| formula | symmetry | functional | result |
|---|---|---|---|
| Pt6Cu5Sn | Immm, no. 71 | r²SCAN+rVV10 | D_calc 15.93 g/cc; signed distance to the hull of all other phases (positive above) 1 meV per atom; cohesive energy 5.30 eV/atom; electronic DOS g(E_F) 0.37 per eV per atom |
| Ti5GaSb3 (0001) | P63/mcm, no. 193 | r²SCAN | E_surf 1.40 J/m² |